Simulation summary

compound & symmetry & system & method & result \\
\hline
orthorhombic MnZr & Cmmm, #65 & in the NbMn lattice & DFT (PBE) & density of states at the Fermi level 1.141 states/eV per atom; mean Fermi velocity 4.320 10⁵ m/s; largest spin moment on one atom 0.000 μB \\
BiVO4 & P-4m2 & - & rev-vdW-DF2 & density of states at the Fermi level 0.293 states/eV per atom \\